Computed values

We ran r2SCAN+D4 on AsSe2 (C2) (element: Se) and found that its surface selenium vacancy formation energy is 0.76 eV.